1. hexagonal MoP (molybdenum phosphide) (space group P-6m2), vacancy-assisted Pd migration, on the P sublattice, in a pair with one P vacancy: r2SCAN meta-GGA (remark: this method missed its lab check) diffusion activation energy at constant vacancy concentration 1.68 eV
2. cubic intermetallic RhAl (space group Pm-3m), vacancy-assisted Ni migration, on the Al sublattice, in a pair with one Al vacancy: RPBE on r2SCAN geometries (remark: the same calculation in r2SCAN missed its lab check) diffusion activation energy at constant vacancy concentration 2.73 eV